Simulation summary

According to r2SCAN, BaLaBS4 (P2_1/m, No. 11) has an electron effective mass along the b axis of 0.83 m₀, an effective mass of electrons at an angle of 3° to the crystallographic c axis of 0.95 m₀ and an effective mass of electrons at an angle of 3° to the normal of the (100) plane of 1.9 m₀.

According to r2SCAN, Cu3Au6Zn2 (P-1) has a number of 3d electrons per copper atom in filled states of 9.8, an occupied Cu 3d band center relative to the Fermi level of -2.62 eV, a number of 5d electrons per gold atom in filled states of 9.8, an occupied Au 5d band center relative to the Fermi level of -4.80 eV, a number of 3d electrons per zinc atom in filled states of 10 and an occupied Zn 3d band center relative to the Fermi level of -7.73 eV.